Simulation summary

[r2SCAN ΔSCF on r2SCAN+rVV10 geometries] HfO2(-111) (monoclinic, clean surface), C atom (bonded to 3 H and N; C-N 1.48 Å) of intact adsorbed SiMe3(NMe2), surface coverage 0.76 nm⁻² (remark: not checked against measurements): shift in carbon 1s binding energy from its value for C bonded to 3 H and one N in N,N-dimethyltrimethylsilylamine vapour = -0.13 eV, initial-state C 1s binding-energy shift vs. C bound to 3 H and N in gas-phase (dimethylamino)trimethylsilane (DMATMS) = 1.16 eV, final-state contribution to the C 1s core-level shift relative to C bonded to 3 H and N in gas-phase SiMe3(NMe2) = -1.29 eV
[PBEsol ΔSCF on r2SCAN+rVV10 geometries] (110) surface of molybdenum with a 2×1 superstructure of oxygen in threefold hollows at half-monolayer coverage, C atom (bonded to 2 H and 2 C; one of 2 alike) of intact adsorbed BuOH, surface coverage 0.89 nm⁻² (remark: not checked against measurements; the hole is probably overscreened in this small cell): core-level C 1s binding-energy shift (relative to C bonded to 2 H and 2 C in gaseous BuOH, 1.52 and 1.52 Å from its heavy neighbours, after adding the adsorbate-free surface's work function) = -0.19 eV
[r2SCAN ΔSCF on r2SCAN+rVV10 geometries] (101)-oriented α-cristobalite SiO2 with a single-silanol surface concentration of 4.9 × 10¹⁴ cm⁻², C atom (in C2H5Cl3Mo; bonded to 3 H and C) of the adsorbed product of the step O-MoCl4* + BEt3 → O-MoEtCl3* + BEt2Cl (earlier: MoCl5 binds at O-H and loses Cl as HCl), surface coverage 0.61 nm⁻² (remark: not checked against measurements; the product may have lower forms): core-level C 1s binding-energy shift (relative to C bonded to 3 H and C in gaseous BEt3) = 0.22 eV, initial-state part of the C 1s shift (relative to C bonded to 3 H and C in gaseous BEt3) = 1.31 eV, final-state (screening) part of the C 1s shift (relative to C bonded to 3 H and C in gaseous BEt3) = -1.09 eV
[PBEsol ΔSCF on r2SCAN geometries] 4H-carborundum, F_C-C_Si pair, 4H polytype, charge +3, on the Si site with 4 C at 1.88 to 1.89 Å and the C site with 4 Si at 1.88 to 1.90 Å, atom: C with 3 C at 1.52 to 1.53 Å, part of the defect (remark: such values missed their lab check; less sure, as charge may have moved towards the hole): C 1s BE shift referenced to the mean over C sites in the pristine host = 3.98 eV
[r2SCAN ΔSCF on HSE06 geometries] SiO2/4H-SiC structure with polar interfaces, C atom (bonded to 1 F at 1.33 Å and 3 Si at 1.99 to 2.03 Å; bonded to the added F; 0.4 Å into the amorphous SiO2 from the interface at the Si face (0001) of 4H-SiC) at a C dangling bond (backed by three Si, a C adatom over a second-layer C) with added F (charge 0; 1.1 Å into the amorphous SiO2 from the interface at the Si face (0001) of 4H-SiC) in a stack (remark: atoms' shifts narrowly missed their lab check; one small model of the interface; includes this model's interface dipole): ΔE_B(C 1s) relative to the mean E_B inside the 4H-SiC without the defect = 2.46 eV
[RPBE ΔSCF on r2SCAN+rVV10 geometries] pristine Ir(111), C atom (bonded to 3 H and C; C-C 1.52 Å) of intact adsorbed Ru(EtCp)2, surface coverage 0.98 nm⁻² (remark: not checked against measurements; partly dissociated, with a bond stretched by over 18%; at best metastable, as a reacted form is lower; the hole is probably overscreened in this small cell): core-level C 1s binding-energy shift (relative to C bonded to 3 H and C in gaseous Ru(EtCp)2, after adding the adsorbate-free surface's work function) = -0.16 eV
[RPBE ΔSCF on r2SCAN+rVV10 geometries] clean Si-Co-Si trilayer-terminated CoSi2(111), C atom (bonded to 3 H and C) of intact adsorbed EtSH, surface coverage 0.91 nm⁻² (remark: not checked against measurements; the hole is probably overscreened in this small cell; a charge-transfer final state, so the main line may lie higher): core-level C 1s binding-energy shift (relative to C bonded to 3 H and C in gaseous EtSH, after adding the adsorbate-free surface's work function) = -0.35 eV
[RPBE ΔSCF on r2SCAN+rVV10 geometries] pristine Ru(0001), C atom (bonded to 3 H and Si; one of 3 alike) of intact adsorbed SiMe3(NEt2), surface coverage 0.99 nm⁻² (remark: not checked against measurements; the hole is probably overscreened in this small cell; a charge-transfer final state, so the main line may lie higher): core-level C 1s binding-energy shift (relative to C bonded to 3 H and Si in gaseous SiMe3(NEt2), after adding the adsorbate-free surface's work function) = 0.40 eV